With DFT-HSE06, we obtain for ScZr₃C [Pm3̄m] a wavenumber of the lowest-lying optical phonon at the Brillouin zone centre (negative if imaginary) of 105.1 cm⁻¹.
With HISS+SOC, we obtain for MgHgSn₂As₄ [I4̄] an electron effective mass of 0.05 m_0.
Calculations on NaAg₃Sr₂S₄ [Cm] with PET-OMat-S (machine-learned potential) yield a ΔE_f of -1.1 eV per atom.
Calculations on LaAgPt₂Zn₂ [Cccm] with vdW-DF3-opt1 yield a ΔE_f of -0.6 eV per atom.
Calculations on Rb2NaGaI4 [P2/m] with DFT-r2SCAN yield a ΔE_f of -1.4 eV per atom.
With DFT-r2SCAN, we obtain for YAgAu2 [P4/mmm] (on the lattice of YRhAu2) a mean distance to the closest neighbouring atom of 2.882 Å and an average of the 12 shortest interatomic distances from the Ag site of 2.950 Å.
Calculations on PdMg [R3̄m] with DFT (LDA) yield a density of states within about 0.4 eV of the Fermi energy of 0.368 states/eV per atom.
With HSEsol, we obtain for PtRhSi [F4̄3m] a wavenumber of the lowest-lying optical phonon at the Brillouin zone centre (negative if imaginary) of 228.0 cm⁻¹.
Calculations on lithium niobite (LiNbO₂) [P6₃/mmc] (+1.6% equibiaxial strain in (112̄0)) with DFT-PBEsol (remark: without LO-TO splitting) yield an ω_max(Γ) of 692 cm⁻¹.
Calculations on B₂NP [R3m] (+1.5% equibiaxial strain in (101̄0)) with GW (G0W0@HSE06) yield a computed E_g (direct) of 2.517 eV.
With r2SCAN+SOC, we obtain for Ta2TiSi3C6 [P3m1] (+2.4% shear strain between [0001] and [11-20]) a computed bandgap of 0.0 eV.
Calculations on V₃WAl₂C₂ [P3m1] with DFT-r2SCAN yield a density of states within about 0.2 eV of the Fermi energy of 0.540 states/eV per atom.
Calculations on TaMoInC [P3̄m1] with MACE-MPA-0 (machine-learned potential) (remark: without LO-TO splitting) yield an ω_max(Γ) of 534 cm⁻¹.
With MACE-MPA-0 (machine-learned potential), we obtain for CoAuAg₂ [R3m] (remark: without LO-TO splitting) an ω_max(Γ) of 186 cm⁻¹.
With HSE06+D3, we obtain for HfTeS₄ [C2/m] a volumetric mass density of 5.033 g/cm^3, a mean distance to the closest neighbouring atom of 2.557 Å, a lattice constant a of 13.58 Å, a lattice constant b of 3.680 Å, a c-axis lattice parameter of 6.500 Å and a cell angle beta (conventional cell) of 118.1 °.
With HISS, we obtain for Mg₄IrCu [I422] (pressure: 2.5 GPa) a mean atomic volume of 18 Å^3/atom.
With DFT-r2SCAN, we obtain for Na₂BrCl [P4/mmm] (1/1 superlattice) a volumetric mass density of 2.786 g/cm^3, a mean distance to the closest neighbouring atom of 2.885 Å, a lattice constant a of 4.080 Å, a c-axis lattice parameter of 5.776 Å, an average distance d_avg from Br to the 6 nearest atoms of 2.886 Å and an average distance d_avg from Cl to the 6 nearest atoms of 2.886 Å.
With PET-OMAD-S (machine-learned potential), we obtain for CaIn2Se4 [I422] a ΔE_f of -0.9 eV per atom.
With PET-OMAD-S (machine-learned potential), we obtain for TaPtGa [F-43m] (remark: without LO-TO splitting) an ω_max(Γ) of 200 cm⁻¹.
Calculations on K₂ScSbTe₂S₂ [P2/m] with optB86b-vdW yield a mean atomic volume of 29 Å^3/atom.
With DFT-r2SCAN, we obtain for Hf₆N₂O [P3̄1m] a resistivity ρ at 300 K of 44 uOhm cm.
Calculations on BaAuIn [P6̄m2] with DFT (LDA) yield a K_0 of 48 GPa.
With DFT-r2SCAN, we obtain for RhCu [P4/nmm] an elastic stiffness constant C13 of 176.4 GPa, an elastic stiffness constant C33 of 236.7 GPa, an elastic stiffness constant C44 of 123.4 GPa, an isotropic Poisson ratio (VRH) of 0.315, an isotropic aggregate V_P of 5.473 km/s and a polycrystalline shear wave velocity of 2.844 km/s.
Calculations on Ti₂InN [R3m] with DFT-PBEsol yield a ΔE_f of -1.2 eV per atom.